Calculated properties

We ran PBEsol on HSE06 geometries on B on C's site next to interstitial F in 4H-SiC (P63mc) (4H polytype, charge -1, spin 1/2, on the quasi-cubic site of C, about Cs symmetry, nucleus: C with 4 Si at 1.86 to 1.93 Å, 4.49 Å from the atom with the most spin) (remark: this charge is never the stable one) and found that its isotropic HFCC for ¹³C is 4.42 MHz, its axial component b of the carbon-13 hyperfine tensor (A∥ = a + 2b) is 2.24 MHz and its local spin population from Voronoi analysis is 0.019 electrons. We ran ωB97M-V//PBE0-D3(BJ) on the gas-phase reaction NbF5(PH3) → NbF5 + PH3 (remark: not checked against measurements) and found that its reaction free energy at 298 K and 1 bar is 7 kJ mol⁻¹, its reaction free energy at 500 K and 1 bar is -21 kJ mol⁻¹ and its reaction free energy at 700 K and 1 bar is -47 kJ mol⁻¹. When the reaction Hf(Me2amd)3* + F* → HfF(Me2amd)3(g) (Me2amd = N,N'-dimethylacetamidinate) at the added Hf atom (originally bonded to 6 F) on HfF4(100) with one added HfF4 unit (1.52 nm² cell) is calculated with HSE06-D3(BJ)//r²SCAN+rVV10 (remark: not checked against measurements; a state may be metastable), the E_des(etch product) is 3.40 eV. When the aqueous cleavage of the Nb-O bond of NbO(OH)2-ONbO(OH)2 (a cluster model of Nb2O5) by HF with H3O⁺ (3 further explicit waters, etchant at 1 mol/L, its parts already together, a path on which the metal first binds the new group) is calculated with ωB97M-V/C-PCM//B3LYP-D4 (remark: this method missed its lab check; includes the metal's uptake of water; the metal may hold too few waters; forms with a further bridge, which can be much lower, were left out), the free energy of TS1 (Nb–F formation with H transfer) relative to the isolated reactants at 25 °C is -54.0 kJ mol⁻¹, the G(intermediate) − G(separated reactants) at 25 °C (bond intact, new non-aqua ligand on the metal) is -119.9 kJ mol⁻¹, the Gibbs free energy change ΔG on going from the separated reactants to the second TS (Nb–O scission) at 25 °C is -78.8 kJ mol⁻¹ and the Gibbs free energy of the product complex relative to the separated reactants at 25 °C is -119.0 kJ mol⁻¹. When the splitting of CoH(PF3)4* into CoH(PF3)3* and PF3* on the silicon-terminated (111) face of CoSi2 already carrying 8.1 adsorbed hydrogen atoms per square nanometer (1.49 nm² cell) is calculated with harmonic transition-state theory on RPBE//rev-vdW-DF2 (remark: the layer has a lower arrangement that the search missed; only an estimate, as no saddle converged; may be too fast, as any rise to the separated fragments isn't counted; the reactant is unbound in this method, so this means little), the log10 kf(200 °C) in s⁻¹ is -12.2, the log10 kf(300 °C) in s⁻¹ is -8.0 and the log10 kf(400 °C) in s⁻¹ is -5.0. When the band of the bend of CH bonded to two C and two W (mixed with the bend of CH bonded to two C and W; the 5th highest in wavenumber of 5 such; one mode per cell) at the reacting site after the step RuCp2 → Ru(C5H5)* + C5H5* on W(110) (clean) (1.1 nm² cell) is calculated with rev-vdW-DF2 (remark: not checked against measurements; the product may have lower forms), the infrared intensity I⊥ (per cell, field perpendicular to the surface plane) is 0.0 km/mol. When S on C's site next to interstitial C in C (Fd-3m) (charge +1, spin 1/2, about C1 symmetry, nucleus: C with 4 C at 1.50 to 1.56 Å, 2.19 Å from the atom with the most spin) is calculated with PBEsol on HSE06 geometries, the isotropic HFCC for ¹³C is 43.1 MHz, the axial component b of the carbon-13 hyperfine tensor (A∥ = a + 2b) is 3.69 MHz and the local spin population from Voronoi analysis is 0.034 electrons. When a Ga substitutional adjacent to a S substitutional in diamond cubic silicon (charge 0, spin 1/2, about C3v symmetry, nucleus: Si with 4 Si at 2.35 to 2.36 Å, 3.86 Å from the atom with the most spin, mean of 3 alike) is calculated with PBEsol on HSE06 geometries (remark: probably depends on the cell's size), the local spin population from Voronoi analysis is 0.008 electrons. When diffusion of interstitial F in niobium(IV) carbide (NbC) (Fm-3m) (at rest F takes a site of C and pushes that atom out) is calculated with PBEsol on rescaled r²SCAN geometries (remark: not checked against measurements), the activation barrier for 3D migration neglecting zero-point vibrational energy is 2.22 eV and the 3D diffusion barrier with r2SCAN zero-point correction is 2.23 eV. We ran B3LYP-D4/C-PCM on the third saddle point along the reaction coordinate for In–O cleavage by HF2⁻ in water (In2O3 modeled as an In(OH)F(H2O)-OIn(OH)2(H2O) cluster) (3 further explicit waters, etchant at 1 mol/L, a path on which the metal first binds the new group; at this point: In-O breaks) and found that its distance between the central In and the leaving O is 3.161 angstrom and its abs(ν_imag) is 68 cm^-1. We ran r²SCAN ΔSCF on r²SCAN+rVV10 geometries on an O atom (in GeH3O3; bonded to 2 O) of the adsorbed product of the step O-GeH3* + O3 → O-GeH2(OOOH)* (earlier: Ge2H6 binds at O-H and loses GeH3 as GeH4; GeH3 = germyl) on α-cristobalite SiO2(101) with 4.9 single silanols per nm² (coverage 0.61 per nm²) (remark: not checked against measurements; the product may have lower forms) and found that its initial-state part of the O 1s shift (relative to O bonded to 2 O in gaseous O3) is -4.51 eV. When an O atom (bonded to 3 In and 1 Zn at 1.89 to 2.25 Å) in a-InGaZnO (In:Ga:Zn = 10:1:1) (defect-free, quenched sample 6) is calculated with HSE06 on r²SCAN geometries (remark: such values missed their lab check; a learned potential made the glass), the oxygen-17 quadrupolar coupling C_Q is -1.36 MHz.